compound	space group	theory	magnetic moment [μB per atom]
hexagonal La₃CoIn₃Ge₂	P6̄2m	r²SCAN	0.00
tetragonal YZr₂Rh	P4mm	r²SCAN	0.19
orthorhombic Ti₆Co₅Pt	Immm	r²SCAN	0.50
Cs2AcPu3O12	C2/m	r2SCAN+U	0.28
Mn2TiAl	P4/mmm	r²SCAN	0.00
NaIn2CrF6	Fm-3m	r2SCAN+U	0.30
CoMn5(PO4)6	P1	r2SCAN+U	0.00
monoclinic KPbCoCl₅	C2/c	r2SCAN+U+rVV10	0.00